{"formula": "BCo₂GdNi₂", "sg": "Cmm2", "case": "(021) surface plane", "xc": "r2SCAN meta-GGA", "surface energy γ [J/m^2]": 2.04}